Calculated properties

Task: estimate the r²SCAN result for Zn2Al2S5 (P21).
Answer: stiffness coefficient c11 91.7 GPa, stiffness coefficient c12 18.9 GPa, stiffness coefficient c13 29.5 GPa, stiffness coefficient c22 108 GPa, stiffness coefficient c23 17.6 GPa and stiffness coefficient c33 91.6 GPa

Task: estimate the r2SCAN+rVV10 and r2SCAN result for Al2BiSb (I-42d).
Answer: stiffness coefficient c11 78.4 GPa, stiffness coefficient c12 38.6 GPa, stiffness coefficient c13 38.7 GPa, stiffness coefficient c33 78.4 GPa, stiffness coefficient c44 37.5 GPa and stiffness coefficient c66 37.4 GPa

Q: What does r²SCAN give for Lu3TaO7 (C2221)?
A: The stiffness coefficient c11 is 208 GPa, the stiffness coefficient c12 is 84.2 GPa, the stiffness coefficient c13 is 118 GPa, the stiffness coefficient c22 is 319 GPa, the stiffness coefficient c23 is 114 GPa and the stiffness coefficient c33 is 330 GPa.

Q: What does r²SCAN give for ordered AgGaSe1.5S0.5 (C2)?
A: The stiffness coefficient c44 is 25.0 GPa, the stiffness coefficient c55 is 14.3 GPa, the stiffness coefficient c66 is 27.4 GPa, the stiffness coefficient c15 is -11.1 GPa, the stiffness coefficient c25 is -1.1 GPa and the stiffness coefficient c35 is -1.9 GPa.

Task: estimate the r2SCAN+rVV10 and r2SCAN result for TiO(IO3)2 (Cmc21).
Answer: stiffness coefficient c11 94.0 GPa, stiffness coefficient c12 16.6 GPa, stiffness coefficient c13 14.9 GPa, stiffness coefficient c22 66.1 GPa, stiffness coefficient c23 3.6 GPa and stiffness coefficient c33 155 GPa

Q: What does r²SCAN give for LiH2AsO4 (Pna21)?
A: The stiffness coefficient c11 is 43.6 GPa, the stiffness coefficient c12 is 26.1 GPa, the stiffness coefficient c13 is 28.3 GPa, the stiffness coefficient c22 is 59.6 GPa, the stiffness coefficient c23 is 26.0 GPa and the stiffness coefficient c33 is 61.4 GPa.

Q: What does r²SCAN give for Cs3VO(CO3)(O2)2 (Cm)?
A: The stiffness coefficient c11 is 34.6 GPa, the stiffness coefficient c12 is 16.9 GPa, the stiffness coefficient c13 is 17.6 GPa, the stiffness coefficient c22 is 38.2 GPa, the stiffness coefficient c23 is 25.2 GPa and the stiffness coefficient c33 is 42.7 GPa.

Q: What does r²SCAN give for Ba3Pb2(BO3)3Br (C2221)?
A: The stiffness coefficient c44 is 26.1 GPa, the stiffness coefficient c55 is 29.5 GPa and the stiffness coefficient c66 is 23.4 GPa.

Q: What does r²SCAN give for LaZrF7 (P21)?
A: The stiffness coefficient c46 is 1.9 GPa.

Task: estimate the r2SCAN and HSE06 result for K2Cu(CO3)2 (Fdd2).
Answer: stiffness coefficient c11 62.7 GPa, stiffness coefficient c12 46.2 GPa, stiffness coefficient c13 16.6 GPa, stiffness coefficient c22 133 GPa, stiffness coefficient c23 37.8 GPa and stiffness coefficient c33 36.3 GPa

Q: What does r2SCAN and HSE06 give for SrRuTeO6 (P312)?
A: The stiffness coefficient c11 is 230 GPa, the stiffness coefficient c12 is 122 GPa, the stiffness coefficient c13 is 56.0 GPa, the stiffness coefficient c33 is 107 GPa, the stiffness coefficient c44 is 39.8 GPa and the stiffness coefficient c15 is -15.1 GPa.

Task: estimate the r2SCAN+rVV10 and r2SCAN result for Sb3AsS6 (Pmc21).
Answer: stiffness coefficient c44 14.8 GPa, stiffness coefficient c55 10.1 GPa and stiffness coefficient c66 31.1 GPa

Task: estimate the r2SCAN and PBEsol+U result for Cu2MnHfS4 (I-42m).
Answer: stiffness coefficient c11 92.0 GPa, stiffness coefficient c12 68.8 GPa, stiffness coefficient c13 64.6 GPa, stiffness coefficient c33 94.1 GPa, stiffness coefficient c44 21.3 GPa and stiffness coefficient c66 30.5 GPa

Q: What does r2SCAN+rVV10 and r2SCAN give for Mg2HgSe3 (Cc)?
A: The stiffness coefficient c11 is 76.3 GPa, the stiffness coefficient c12 is 40.5 GPa, the stiffness coefficient c13 is 36.2 GPa, the stiffness coefficient c22 is 76.8 GPa, the stiffness coefficient c23 is 36.1 GPa and the stiffness coefficient c33 is 82.7 GPa.

Q: What does r2SCAN+U and HSE06 give for BaBi3Fe3TiO12 (R3)?
A: The stiffness coefficient c15 is -1.8 GPa.

Q: What does r²SCAN give for GeO2 (Ima2)?
A: The stiffness coefficient c44 is 10.4 GPa, the stiffness coefficient c55 is 13.5 GPa and the stiffness coefficient c66 is 27.2 GPa.

Q: What does r2SCAN+rVV10 and r2SCAN give for BeSnSb2 (I-42d)?
A: The stiffness coefficient c11 is 87.7 GPa, the stiffness coefficient c12 is 39.3 GPa, the stiffness coefficient c13 is 36.2 GPa, the stiffness coefficient c33 is 86.8 GPa, the stiffness coefficient c44 is 42.3 GPa and the stiffness coefficient c66 is 45.0 GPa.

Task: estimate the r²SCAN result for HgZn2S3 (Fdd2).
Answer: stiffness coefficient c11 114 GPa, stiffness coefficient c12 38.5 GPa, stiffness coefficient c13 60.4 GPa, stiffness coefficient c22 117 GPa, stiffness coefficient c23 60.5 GPa and stiffness coefficient c33 91.1 GPa

Q: What does r2SCAN+rVV10 and r2SCAN give for Ba2MgZrS5 (Cmc21)?
A: The stiffness coefficient c11 is 105 GPa, the stiffness coefficient c12 is 28.0 GPa, the stiffness coefficient c13 is 36.0 GPa, the stiffness coefficient c22 is 64.5 GPa, the stiffness coefficient c23 is 35.8 GPa and the stiffness coefficient c33 is 67.9 GPa.

Task: estimate the r2SCAN+U and HSE06 result for La3MoO7 (P212121).
Answer: stiffness coefficient c11 139 GPa, stiffness coefficient c12 60.0 GPa, stiffness coefficient c13 89.6 GPa, stiffness coefficient c22 226 GPa, stiffness coefficient c23 116 GPa and stiffness coefficient c33 225 GPa

Task: estimate the r2SCAN+rVV10 and r2SCAN result for CuAuGa2Te4 (I-4).
Answer: stiffness coefficient c11 78.3 GPa, stiffness coefficient c12 47.2 GPa, stiffness coefficient c13 47.6 GPa, stiffness coefficient c33 76.9 GPa, stiffness coefficient c44 32.2 GPa and stiffness coefficient c66 33.4 GPa

Q: What does r²SCAN give for La2Ag2O2TeS (P4mm)?
A: The stiffness coefficient c11 is 144 GPa, the stiffness coefficient c12 is 49.1 GPa, the stiffness coefficient c13 is 50.7 GPa, the stiffness coefficient c33 is 88.5 GPa, the stiffness coefficient c44 is 30.9 GPa and the stiffness coefficient c66 is 43.7 GPa.

Task: estimate the r²SCAN result for RuSbAs (Pmn21).
Answer: stiffness coefficient c44 133 GPa, stiffness coefficient c55 64.2 GPa and stiffness coefficient c66 117 GPa

Q: What does r2SCAN+U and HSE06 give for Fe3Al2Si3O12 (Cc)?
A: The stiffness coefficient c46 is 0.2 GPa.

Task: estimate the r²SCAN result for Ag4HgSi2S7 (Cc).
Answer: stiffness coefficient c44 14.8 GPa, stiffness coefficient c55 15.0 GPa, stiffness coefficient c66 11.4 GPa, stiffness coefficient c15 6.6 GPa, stiffness coefficient c25 1.7 GPa and stiffness coefficient c35 4.6 GPa

Q: What does r2SCAN+U and HSE06 give for Ni3B7O13I (F-43c)?
A: The stiffness coefficient c11 is 348 GPa, the stiffness coefficient c12 is 84.5 GPa and the stiffness coefficient c44 is 70.0 GPa.

Task: estimate the r²SCAN result for SrZnOTe (P63mc).
Answer: stiffness coefficient c11 102 GPa, stiffness coefficient c12 44.8 GPa, stiffness coefficient c13 26.8 GPa, stiffness coefficient c33 75.6 GPa and stiffness coefficient c44 24.0 GPa

Task: estimate the r²SCAN result for PdGeS (Pca21).
Answer: stiffness coefficient c44 48.8 GPa, stiffness coefficient c55 52.8 GPa and stiffness coefficient c66 50.5 GPa

Task: estimate the r²SCAN result for K2Pb2O3 (I213).
Answer: stiffness coefficient c11 43.2 GPa, stiffness coefficient c12 15.2 GPa and stiffness coefficient c44 16.2 GPa

Q: What does r²SCAN give for orthorhombic Bi2SiO5 (Cmc21)?
A: The stiffness coefficient c44 is 48.2 GPa, the stiffness coefficient c55 is 44.2 GPa and the stiffness coefficient c66 is 62.3 GPa.

Task: estimate the r²SCAN result for Na2ZnGeO4 (Pc).
Answer: stiffness coefficient c44 42.4 GPa, stiffness coefficient c55 42.2 GPa, stiffness coefficient c66 21.9 GPa, stiffness coefficient c15 -0.8 GPa, stiffness coefficient c25 -1.3 GPa and stiffness coefficient c35 1.4 GPa

Q: What does r²SCAN give for Pb3ZrTi2O9 (Cm)?
A: The stiffness coefficient c44 is 69.4 GPa, the stiffness coefficient c55 is 24.3 GPa, the stiffness coefficient c66 is 45.1 GPa, the stiffness coefficient c15 is -29.7 GPa, the stiffness coefficient c25 is 10.6 GPa and the stiffness coefficient c35 is -37.7 GPa.